DFT results

compound; symmetry; system; functional; remark; result
LuScMn4C4; F222; +3.6% biaxial strain in the (001) plane; AM05; -; electronic density of states near the Fermi level (within about 0.2 eV) 0.835 states/eV per atom
PtCu; C2, #5; -; r2SCAN meta-GGA; doubtful: the k-mesh, or the interpolation on it, may be too coarse; electronic density of states near the Fermi level (within about 0.2 eV) 0.615 states/eV per atom
FeSi-type CrSi; -; -1.5% [110] uniaxial strain; DFT-LDA; -; electronic density of states near the Fermi level (within about 0.2 eV) 1.045 states/eV per atom
LuAu2; P6/mmm, #191; +1.2% [0001] uniaxial strain; r2SCAN meta-GGA; -; "electronic density of states near the Fermi level (within about 0.2 eV) 0.561 states/eV per atom; mean Fermi velocity ⟨vF⟩ 6.253 10⁵ m/s; total energy per atom referenced to zero strain 1.071 meV atom⁻¹; σ (uniaxial, tension positive) 1.284 GPa"